With DFT (r2SCAN), we obtain for AgLa<sub>3</sub>Pd<sub>2</sub> (R-3c, rhombohedral) a volume per atom of 28.6 Å³/atom.

Calculations on CaO<sub>8</sub>SrU<sub>2</sub> (P2/m, monoclinic) with DFT (PBEsol) yield an ε<sub>s</sub> of 20.1.